| Formula | System | Theory | Remark | FS segregation energy with the solute staying at the site exposed by cleavage, substitutional site in bulk Cu as zero (negative = bound) [eV] |
|---|---|---|---|---|
| Ag at the Σ9 symmetric tilt grain boundary with [11̄0] tilt axis and (114) habit plane in fcc Cu | solute concentration at the boundary of 1 atom/1.08 nm² | r2SCAN meta-GGA | not checked against measurements | -0.64 |